{"compound": "bare (111)-oriented Ir", "system": "band of the rock of CH3 bonded to Ga (mixed with the rock of CH3 bonded to Ir; the highest in wavenumber of 3 such; one mode per cell) at the reacting site after the step GaMe3 → GaMe2* + Me*, cell covering 1.0 square nanometres", "method": "DFT-PBEsol", "remark": "such values missed their lab check in r2SCAN+rVV10; the product may have lower forms", "harmonic vibrational wavenumber ν̃ [cm^-1]": 738}
{"compound": "HCHO(ads) → HCO(ads) + H(ads) on Ru(0001) at a CO precoverage of 9.8 nm⁻²", "system": "1.02 nm² of surface per periodic cell", "method": "optB88-vdW//rev-vdW-DF2", "remark": "the same calculation in rev-vdW-DF2 missed its lab check on clean surfaces' barriers", "transition-state energy relative to the adsorbed reactant [eV]": 0.53, "reverse barrier referenced to the products adsorbed separately [eV]": 0.79, "transition-state destabilization relative to the clean surface, both energies referenced to the gas (positive = less stable) [eV]": 0.50}
{"compound": "V_O–F complex near the a-HfO₂/a-SiO₂ interface", "system": "5.5 Å into the a-SiO₂ from interface 1", "method": "DFT-r2SCAN", "remark": "one site in one model; not checked against measurements", "energy gain on capture of a free F atom (positive if bound) without change of the charge state +1 [eV]": 6.42, "energy gain on capture of a free F atom (positive if bound) without change of the charge state 0 [eV]": 2.85, "binding energy with respect to atomic F (positive = exothermic binding) at EF = EV of amorphous HfO₂ [eV]": 5.28, "binding energy with respect to atomic F (positive = exothermic binding) at EF = EV + Eg/2 of amorphous HfO₂ [eV]": 4.31, "energy required to remove the F atom to a free atom, with the Fermi level at the CBM of amorphous HfO₂ [eV]": 4.36}
{"compound": "CH₃CH(CH₃)OH* dissociation to CH₃CH(CH₂)OH* + H* on F/Rh(111) with 9.9 F atoms/nm²", "system": "1.01 nm² of surface per periodic cell", "method": "rev-vdW-DF2", "remark": "this method missed its lab check on clean surfaces' barriers", "transition-state energy relative to the adsorbed reactant [eV]": 0.78, "transition-state destabilization relative to the clean surface, both energies referenced to the gas (positive = less stable) [eV]": -0.67}
{"compound": "Cl-terminated Ge(100)-(2×1), one Cl per dimer atom", "system": "etch step Br(g) → Br (on the site's own Ge), with none of the surface's bonds parted (the first reaction of Br• near the Ge-Ge dimer bond of (*Ge)2(*GeCl)GeCl), simulation cell with a 1.28 nm² cross-section parallel to the surface", "method": "RPBE//r²SCAN+rVV10", "remark": "not checked against measurements; without the halogen atom's spin-orbit coupling", "E_ads before reaction (negative = bound) [eV]": -0.01}
{"compound": "hydroxylated α-Al₂O₃(0001) surface bearing 5.1 terminal and 5.1 bridging OH per nm²", "system": "reaction O-H* + SiH3(NiPr2) → O-SiH3* + HNiPr2 (first ligand exchange), cell cross-section 1.37 nm² parallel to the surface", "method": "r²SCAN+rVV10", "remark": "not checked against measurements", "E_ads before reaction (negative = bound) [eV]": -0.75, "reaction energy ΔE, separated reactants → separated products [eV]": -0.88, "reaction energy excluding product desorption (separated reactants to adsorbed products) [eV]": -1.46, "energy required to desorb the gaseous product [eV]": 0.58}
{"compound": "the reaction TiCpCl3* → TiCpCl2* + Cl* on Al-terminated Al3Ti(110) precovered with 7.1 CH3 per nm²", "system": "1.4 nm² cell", "method": "harmonic transition-state theory on RPBE//rev-vdW-DF2", "remark": "an adsorbed state may be short-lived; the layer has a lower arrangement that the search missed; the saddle has no imaginary mode on a rigid slab; the program warned about an electronic state; the search may have missed a lower arrangement of the layer; the layer is metastable; may be too fast, as any rise to the separated fragments isn't counted; the reactant is unbound in this method, so this means little", "log10 of the forward rate coefficient in s⁻¹ at 200 °C": -4.0, "log10 of the forward rate coefficient in s⁻¹ at 300 °C": -1.1, "log10 of the forward rate coefficient in s⁻¹ at 400 °C": 1.0}
{"compound": "BN", "space_group": "F-43m", "system": "Si on B's site next to a vacancy of B, charge -1, spin 1/2, about Cs symmetry, nucleus: B with 4 N at 1.52 to 1.58 Å, 1.52 Å from the atom with the most spin, mean of 2 alike", "method": "r²SCAN on HSE06 geometries", "remark": "in a test radical the isotropic part was over 25% off the all-electron value", "isotropic ¹¹B hyperfine coupling constant [MHz]": -23.1, "b(¹¹B) (A∥ = a + 2b) [MHz]": 2.81}
{"compound": "amorphous InGaZnO₄ surface model (OH coverage = 6.9 nm⁻²)", "system": "band of the Ga-O stretch of O bonded to Ga and Si (mixed with the symmetric Si-O stretch of O bonded to Ga and Si; the lower in wavenumber of 2 such; one mode per cell) at the reacting site after the step O-H* + O-SiMe2(NMe2)* → (O)2SiMe2* + HNMe2 (earlier: SiMe2(NMe2)2 binds at O-H and loses NMe2 as HNMe2), cell covering 1.2 square nanometres", "method": "r²SCAN+rVV10", "remark": "such values missed their lab check in r2SCAN+rVV10; one small patch, and a learned potential made the glass; the product may have lower forms", "harmonic vibrational wavenumber ν̃ [cm^-1]": 525, "harmonic frequency of the deuterated isotopologue (D replacing H) [cm^-1]": 508}
{"compound": "amorphous GaZnO_x (Ga/Zn = 2/1)", "system": "O atom (bonded to 3 Ga; 2.94 Å from the defect) at an O vacancy with one H 4.1 Å away (charge -1; as H on metal; the missing O was bonded to 2 Ga and 1 Zn; the metals nearest to the vacant site are Zn at 1.3 Å, Ga at 1.4 Å, Ga at 2.5 Å, Ga at 3.3 Å and Ga at 3.7 Å)", "method": "HSE06 on r²SCAN geometries", "remark": "such values missed their lab check; a learned potential made the glass; metals trap two of the electrons; includes a lasting rearrangement of the glass", "C_Q (e²qQ/h) of ¹⁷O [MHz]": 5.63}
{"compound": "Mg at the Σ5 (310)[001] symmetric tilt boundary in body-centred cubic W", "system": "occupying W lattice sites, 1.26 solutes per nm²", "method": "r²SCAN + Landauer transport", "remark": "this method missed its lab check on pure metals' clean boundaries; may not be converged", "solute contribution to the specific grain boundary resistance [fΩ m²]": 0.22, "ASR (area-specific resistance) [fΩ m²]": 1.36, "average electron reflection coefficient [%]": 54.1, "Landauer conductance per unit cross-sectional area [×10¹⁵ S/m²]": 0.3990}
{"compound": "hexagonal lanthanum(III) oxide", "space_group": "P-3m1, No. 164", "system": "Au(La) defect", "method": "r²SCAN with HSE06 band edges", "remark": "spin-orbit coupling matters here, and is left out; less sure for a partly filled d or f shell; r2SCAN misplaces the host's 4f levels; the carriers may be the host's own; a charge may not be stable; the host's gap may be too narrow", "E(4+/3+) - E_VBM [eV]": 0.45, "E_CBM - E(4+/3+) [eV]": 4.84, "E(3+/2+) - E_VBM [eV]": 0.72, "E_CBM - E(3+/2+) [eV]": 4.56, "E(2+/0) - E_VBM [eV]": 1.17, "E_CBM - E(2+/0) [eV]": 4.12}
{"compound": "monoclinic ordered Sc₀.₁₂₅Al₀.₈₇₅N", "space_group": "Cm, No. 8", "system": "Li(Sc) defect, alloy with an ordered atomic arrangement", "method": "DD-RSH-CAM", "remark": "the carriers may be the host's own; a charge may not be stable; a further charge may be stable", "most positive stable charge state [e]": 4}
{"compound": "Si adatom on single-layer 1T-HfSe₂", "method": "transition-state theory on rev-vdW-DF2 with r²SCAN+rVV10's prefactor", "remark": "the same calculation in r2SCAN+rVV10 missed its lab check on barriers", "hopping rate per path in the easiest direction at 25 °C [s⁻¹]": 2700, "hopping rate per path in the easiest direction at 100 °C [s⁻¹]": 200000, "hopping rate per path in the easiest direction at 250 °C [s⁻¹]": 2.8e+07, "hopping rate per path in the easiest direction at 400 °C [s⁻¹]": 4.3e+08}
{"compound": "amorphous InGaO_x (In/Ga = 2/1)", "system": "H atom (neighbours In at 1.93 Å (which has 5 O), In at 1.94 Å (4 O); nearest O at 2.42 and 2.58 Å) at interstitial H (charge -1; as H on metal; nearest metals In at 1.9 Å, In at 1.9 Å, Ga at 2.3 Å, In at 3.2 Å and Ga at 3.3 Å)", "method": "LAK on r²SCAN geometries", "remark": "such values missed their lab check, which had only other elements; a learned potential made the glass; usually not the lowest form at this charge", "nuclear quadrupole coupling constant C_Q of ²H [MHz]": 0.058, "ηQ": 0.29}
{"compound": "gaseous GeCl3(NMe2)", "system": "name: trichloro(dimethylamino)germane", "method": "binary-encounter-Bethe (BEB) theory on G0W0 levels//ωB97X-D3(BJ)", "remark": "not checked against measurements", "k_ion (Maxwellian electrons, kBT = 2 eV) [m³/s]": 3.8e-16, "k_ion (Maxwellian electrons, kBT = 3 eV) [m³/s]": 3.6e-15, "k_ion (Maxwellian electrons, kBT = 5 eV) [m³/s]": 2.6e-14, "k_ion (Maxwellian electrons, kBT = 10 eV) [m³/s]": 1.4e-13}